First-principles data

formula; symmetry; functional; remark; formation energy [eV/atom]
LuInF₄; C2/c; rMS-RPBEl; doubtful: it includes the strain energy of another functional's geometry; -3.02
CrTiSiC₃; P3m1; RPA@PBEsol; doubtful: it includes the strain energy of another functional's geometry; 0.13
Ba₂Bi₂S₅; C2/m; PET-OMAD-S (machine-learned potential); -; -1.14
Na2ZrF6; P-31m; RPA@r2SCAN; -; -3.54
Au₂Cu₂TiS₄; I-42m; r2SCAN meta-GGA; -; -0.54
CsRbPbZn2S4; Cm; DFT-LDA; doubtful: it includes the strain energy of another functional's geometry; -0.96
CsBaCO3F; P-6m2; HSE06 hybrid DFT; -; -2.51
Y₄OS₃; Cmmm; GGA-PBEsol; -; -2.26